{"compound": "Zr7W6O30", "space_group": "P3", "method": "DFT-r2SCAN", "remark": "doubtful: the result may have an error that comes from the set-up or the analysis", "average distance from the Zr site to the atoms in its nearest-neighbour shell [angstrom]": 2.071}